Calculated properties

We ran r²SCAN on the Mo_W-H_i associate in tungstenite (WS2) (space group #194) (2H polytype, at the measured lattice, charge -1, Cs symmetry, local vibrational mode: the 3rd highest of 4, a bend or wag of H across its bond to S) and found that its harmonic vibrational frequency is 726 cm⁻¹, its ω_harm (defect H → D) is 523 cm⁻¹ and its ω_harm (³²S → ³⁴S, one atom 1.45 Å from the defect H) is 726 cm⁻¹.
We ran GGA-PBEsol on polar orthorhombic Hf0.5Zr0.5O2 (space group Pca2_1) with 9.38% of the cations replaced by Sc and 9.38% by V (zero stress, single Hf13Zr13Sc3V3O64 SQS, single domain, axis 1 ∥ long axis, axis 3 ∥ P (fluorite reference)) (remark: not checked against measurements; uncertain, as one strain is very soft) and found that its piezoelectric tensor component d31 is -3.8 pm/V, its piezoelectric tensor component d32 is -0.1 pm/V, its piezoelectric tensor component d15 is -62.4 pm/V and its piezoelectric tensor component d24 is -19.7 pm/V.
We ran RPBE on rescaled rev-vdW-DF2 geometries on fluorine ingress at the (10-11) face of ruthenium (1.5 × 10¹⁴ F atoms/cm², migration from the most favorable site no deeper than 2.15 Å to the most favorable one 2.15–4.3 Å deep) (remark: not checked against measurements; the saddle leads to a state with a displaced host atom; not the effective barrier, as the route passes a lower minimum that would trap the atom) and found that its ETS − EIS without zero-point energy is 0.17 eV.
We ran r2SCAN+rVV10 on rock-salt MgO with 1 Ti on Mg sites and 1 Mg vacancy in a 16-formula-unit supercell (lowest-energy configuration in the search, zero-stress geometry, symmetry I4/mmm) (remark: not checked against measurements) and found that its average bond length at the Mg sites is 2.089 Å, its shortest nearest-neighbour bond length at Mg sites is 1.965 Å, its effective coordination number of Mg is 5.9, its greatest distance of any Mg atom from its ideal site is 0.11 Å, its average bond length at the Ti sites is 1.967 Å and its shortest nearest-neighbour bond length at Ti sites is 1.922 Å.
We ran HSE06 (partly with r2SCAN force constants) + T-matrix and Boltzmann transport on K on Si's site in 4H-SiC (space group P63mc) (4H polytype, quasi-cubic (k) Si site, charge +1, 2 unpaired electrons, no free-carrier scattering, 1e20 defects/cm³) (remark: the same calculation in r2SCAN missed its lab check on dopants that give free carriers; the defect's scattering is probably a little low; leaves out scattering by the defect's spin or reorientation; from a small supercell, whose images affect the defect strongly) and found that its mean phonon-defect scattering rate τ⁻¹ at 2 THz from the force-constant perturbation VK alone is 1.0 ns⁻¹, its mean phonon-defect scattering rate τ⁻¹ at 3 THz from the force-constant perturbation VK alone is 7.3 ns⁻¹, its mean phonon-defect scattering rate τ⁻¹ at 4 THz from the force-constant perturbation VK alone is 53 ns⁻¹, its mean phonon-defect scattering rate τ⁻¹ at 6 THz from the force-constant perturbation VK alone is 240 ns⁻¹, its mean phonon-defect scattering rate τ⁻¹ at 8 THz from the force-constant perturbation VK alone is 130 ns⁻¹ and its mean phonon-defect scattering rate τ⁻¹ at 12 THz from the force-constant perturbation VK alone is 110 ns⁻¹.
We ran r2SCAN+rVV10 on a freestanding HfO2 membrane with (101) faces and 6 cation layers, derived from the tetragonal P42/nmc polymorph (indexed on a 3.6 × 3.6 × 5.2 Å cell, with 2 H2O taken up on each face, doped with 2 N for O and 1 O vacancy per 45 Å² cell, dopants in the outermost cation layer at the face with the lower vacuum level before doping) (remark: not checked against measurements; the doped film is only metastable; sensitive to the arrangement of H; the k-mesh can miss a band edge) and found that its IP (face with the higher vacuum level prior to doping) is 5.63 eV, its IE on the side of the slab with the lower vacuum level before doping is 5.21 eV, its electron affinity at the face with the higher pre-doping vacuum level is 2.11 eV, its EA, face with the lower undoped vacuum level is 1.68 eV and its theoretical band-gap energy (counting any surface states) is 3.52 eV.
When the reaction O-H* + Zr(OMe)4 → O-Zr(OMe)3* + MeOH (first ligand exchange) on hydroxylated α-Al2O3(0001), with 15.3 bridging OH per nm² (computational cell spanning 1.37 nm^2) is calculated with RPBE//r2SCAN+rVV10 (remark: r2SCAN+rVV10 missed its lab check on barriers), the reaction barrier with respect to the adsorbed initial state is 0.34 eV, the E(TS) − E(separated reactants) is 0.62 eV, the E(TS) − E(adsorbed products) is 0.62 eV and the overall kinetic barrier (largest E_later − E_earlier over all pairs of states, counting desorption) is 0.62 eV.
When an In atom (bonded to 5 O; 3.40 Å from the defect) at interstitial H (charge +1; as a hydroxyl; nearest metals In at 2.7 Å, In at 2.8 Å, Zn at 2.8 Å, In at 2.9 Å and In at 3.1 Å) in In-Zn-O in the amorphous phase (In:Zn at. ratio 2:1) is calculated with r²SCAN (remark: such values missed their lab check, which had only other elements; a learned potential made the glass), the ¹¹⁵In quadrupolar coupling constant C_Q is 278 MHz and the electric-field-gradient (EFG) asymmetry η is 0.57.
When the band of the bend of CH bonded to two C and Cu (mixed with the C-C stretch of CH bonded to two C and Cu; C-C stretch of CH bonded to two C; the highest in wavenumber of 8 such; 2 modes per cell) at the reacting site after the step RuCp2 → Ru(C5H5)* + C5H5* on bare (111)-oriented Cu (slab model with a cell area of 0.9 nm²) is calculated with r2SCAN+rVV10 (remark: such values missed their lab check in r2SCAN+rVV10; the product may have lower forms), the intensity-weighted band centre (harmonic) is 1414 cm⁻¹ and the harmonic wavenumber after deuteration (H → D) is 1292 cm⁻¹.
When the W_Hf-V_Zr associate in HfZrO4 (space group #7) (polar orthorhombic phase, Hf and Zr in alternate (001) planes, charge 0, atom: W with 7 O at 1.77 to 2.21 Å, part of the defect) is calculated with HSE06 ΔSCF on r2SCAN geometries (remark: such values missed their lab check, which had only other elements), the W 4f BE shift referenced to the tungsten-on-hafnium defect with charge +2 is -0.48 eV.
We ran HSE06 on r2SCAN geometries on an In atom (bonded to 4 O at 1.99 to 2.10 Å) in amorphous oxide with a metal composition of In:Ga:Zn = 3:1:1 (pristine structure from quench run 6) (remark: such values missed their lab check, which had only other elements; a learned potential made the glass) and found that its ¹¹⁵In quadrupolar coupling constant C_Q is -291 MHz.
We ran RPBE on r2SCAN geometries on one impact of a neutral 75 eV Ar atom on bare Mo(110) (incident along the normal, aimed at a point 0.1 Å from the middle of the widest gap between the top atoms, on a line that passes 1.56 Å from Mo at the top and 1.72 Å from Mo at the top, slab at 0 K) (remark: not checked against measurements; an atom ended towards the impact's periodic image; a longer run might end differently; not converged with the k-mesh; one trajectory, not a mean) and found that its E(relaxed slab) + E(departed species at rest) − E(initial slab) − E(free projectile) is 2.79 eV.
We ran RPBE on rescaled r2SCAN geometries on a freestanding 1.13 nm (11-20) film of hexagonal MoP (space group #187) (7-atomic-layer slab, ordered H adsorption on the top side at a coverage of 5.6 × 10¹⁴ atoms/cm²) (remark: functionals differ widely on its moments) and found that its largest local magnetic moment on any atom is 0.36 Bohr magnetons, its min. on-site moment μ_min (negative if antiparallel to μ_max) is -0.01 Bohr magnetons and its net magnetic moment per 15-atom cell (sum of atomic moments) is 0.74 Bohr magnetons.
We ran HSE on an P-for-Si substitution at a Si dangling bond with three C back-bonds near the Al2O3/4H-SiC(0001) interface (0.9 Å from the Al2O3/4H-SiC(0001) Si-face interface (interface 1), on the 4H-SiC side) (remark: one site in one model; this method missed its lab check) and found that its ε(+1/0) − E_VBM, 4H-SiC is 0.65 eV.
When an O atom (bonded to 3 In and 1 Zn; 2.32 Å from the defect) at an O vacancy (charge 0; the missing O was bonded to 3 In; nearest metals In at 2.3 Å, In at 2.3 Å, In at 2.4 Å, In at 2.8 Å and In at 3.2 Å) in In-Zn-O in the amorphous phase (In:Zn at. ratio 5:1) is calculated with HSE06 on r2SCAN geometries (remark: such values missed their lab check; a learned potential made the glass; the sign means little, as η is near 1), the ¹⁷O quadrupole coupling constant (C_Q) is -3.22 MHz.
We ran r²SCAN on the CsCl-type NiAl(110) / 7 atomic planes of N-terminated rock-salt TaN(111) / CsCl-type NiAl(110) junction (listed from the bottom up, matched at 8:11:8 surface cells, strained by up to 2.4%, each crystal's close-packed rows turned from the last one's by 8° then 8°) (remark: this method missed its lab check; an idealized interface; a layer is distorted or partly rebuilt; counted to the lower form of the bare face) and found that its Wad of the TaN on the lower NiAl is 1.31 J/m².
When the reaction CH3* + H* → CH4(g) (recombinative desorption) at two bonded surface atoms (In-CH3 and Sb-H) on InSb (110) surface, otherwise clean (1.80 nm² simulation cell) is calculated with ωB97M-V//r2SCAN+rVV10 (remark: not checked against measurements), the net reaction energy to the desorbed, separated products is -0.57 eV, the ΔEr to the adsorbed product state, prior to desorption is -0.80 eV and the energy needed to release the adsorbed product into the gas phase is 0.22 eV.
We ran LC-ωPBE-D3(BJ)/SMD//B3LYP-D4 on the breaking of the In-As bond in a cluster model of InAs, In(OH)2(H2O)-AsH2, on reaction with OH⁻ in the aqueous phase (2 extra explicit H2O, [etchant] = 1 M, hydrolysis pathway) (remark: this method missed its lab check; the change with temperature is unreliable; the metal has fewer neighbors than in many solids, so may react far more easily than its film; the metal may hold too few waters; ωB97M-V's barriers on metals are below measured ones) and found that its common logarithm of the transition-state theory (TST) rate per bond per second in 1 molar etchant at 80 °C is -3.3.
When gaseous FeBr2(CO)4 (name: dibromotetracarbonyliron) is calculated with G0W0@ωB97X-D3(BJ)//ωB97X-D3(BJ) (remark: not checked against measurements), the negative of the energy of occupied level 7 relative to vacuum, counted from the highest, degenerate levels grouped is 15.8 eV, the negative of the energy of occupied level 8 relative to vacuum, counted from the highest, degenerate levels grouped is 16.1 eV, the negative of the energy of occupied level 9 relative to vacuum, counted from the highest, degenerate levels grouped is 17.4 eV, the negative of the energy of occupied level 10 relative to vacuum, counted from the highest, degenerate levels grouped is 17.7 eV, the negative of the energy of occupied level 11 relative to vacuum, counted from the highest, degenerate levels grouped is 18.2 eV and the negative of the energy of occupied level 12 relative to vacuum, counted from the highest, degenerate levels grouped is 20.2 eV.
We ran PBE0-D3(BJ)//ωB97X-D3(BJ) on the gas-phase oxidative addition Cu(hfac) + H2O → CuH(hfac)(OH) (hfac: hexafluoroacetylacetonate) (remark: the same calculation in ωB97M-V missed its lab check on activation energies; the saddle lies below the product) and found that its 298 K activation enthalpy for the singlet channel measured from the separated-reactant asymptote is 106.8 kJ/mol.
We ran r2SCAN+rVV10 on an N atom (in C8H24N4Ta; bonded to 2 C and Ta; N-C 1.45 to 1.46 Å, N-Ta 1.96 Å; one of 2 alike) of the adsorbed product of the step Ta(NMe2)5 → Ta(NMe2)4* + NMe2* on bare Ge(100), with buckled dimers (p(2×2)) (coverage 0.78 per nm²) (remark: the product may have lower forms) and found that its vertical position with respect to the top non-H surface atom prior to adsorption is 2.7 Å.
We ran r2SCAN+rVV10 on antipolar orthorhombic (Pbca) Hf0.5Zr0.5O2 with Se on 6.25% of the anion sites (zero external stress, random alloy modelled by one Hf16Zr16O60Se4 SQS) (remark: the antipolar phase is strongly distorted) and found that its effective coordination number of Se is 4.1 and its d_mean(Se), bond length is 2.676 Å.
We ran HSE on F on N's site near the interface of Al2O3 on GaN(0001) (0.4 Å into the GaN from interface 1, the Ga face, (0001), of GaN against Al2O3) (remark: one site in one model; a metastable level; includes a wider rearrangement of the stack; this method missed its lab check) and found that its trap energy ET − EV for the +1/0 transition, with respect to the GaN valence band is 1.80 eV and its trap energy ET − EV for the -1/-2 transition, with respect to the GaN valence band is 3.00 eV.
When an O atom (bonded to 1 In, 2 Ga and 1 Zn at 1.86 to 2.17 Å) in amorphous oxide with a metal composition of In:Ga:Zn = 1:1:4 (pristine structure from quench run 6) is calculated with r²SCAN (remark: such values missed their lab check; a learned potential made the glass), the ¹⁷O quadrupole coupling constant (C_Q) is -2.30 MHz and the electric-field-gradient (EFG) asymmetry η is 0.48.